DFT results

* Si2As3PO14 (P1), -2% isotropic strain within the (001) plane: PBEsol electron effective mass 0.51 m0